Computed values

L12 NbZn₃
functional: r2SCAN
net magnetization: 0.00 μ_B/atom

LuTi₈Nb₈Sb₇O₄₈(001) (space group P1)
functional: r2SCAN
surface energy per unit area: 0.98 J/m2

Hf₁₅MoO₃₂ (space group Cm)
functional: r2SCAN
enthalpy of formation: -3.56 eV per atom

Pb₂TeO₅ (space group C2/c), neutral O vacancy (VO)
functional: r²SCAN+rVV10
vacancy-induced change in total magnetic moment: 0.00 μB